Calculated properties

thermal NiSi ALD with the precursor [Ni(acac)2] pulsed before the co-reactant SiH3N(CH3)2 on the mixed Ni–Si termination of NiSi(111), doses: 10 Pa for 2 s then 100 Pa for 10 s, with 5 s purges, acac: acetylacetonate by a mean-field microkinetic model on rev-vdW-DF2 (worse than guessing on published processes) (remark: this model missed its lab check; growth from the precursor alone may be false; the model has no sink for the precursor's carbon, so any that stays limits growth; saturation is unsure, as dense layers rebuild the surface; no growth of NiSi, with solid SiO2 favoured; that may be false, as this functional puts deposition too far uphill) => net Ni growth per cycle at 100 °C 0.00 atoms/nm², net Si growth per cycle at 100 °C 0.021 atoms/nm²
atomic layer deposition (thermal) of nickel on Ni(111) from Ni(iPr-dad)2, first O2 and then CH3OH, doses: 10 Pa for 2 s then 100 Pa for 10 s then 100 Pa for 10 s, with 5 s purges, iPr-dad: 1,4-diisopropyl-1,4-diazabutadiene by a mean-field microkinetic model on RPBE//rev-vdW-DF2 (worse than guessing on published processes) (remark: this model missed its lab check; the model has no sink for the precursor's carbon, so any that stays limits growth; saturation is unsure, as dense layers rebuild the surface; no growth of Ni, with solid NiO favoured; that may be false, as this functional puts deposition too far uphill) => net Ni growth per cycle at 100 °C 0.00 atoms/nm², net Ni growth per cycle at 200 °C 0.00 atoms/nm²